r²SCAN-D4//ωB97X-D3(BJ) gives the encounter complex of MoOF₄ and Si(NH₂)(OSiH₃)₃ on the gas-phase pathway to Mo(NHSi(OSiH₃)₃)(OH)F₄ (singlet; second reactant: a molecular model of an amino group on oxide; surface modeled: silicon oxynitride) (remark: not checked against measurements) a relative enthalpy at 298 K (vs. separated reactants) of -53.2 kJ/mol.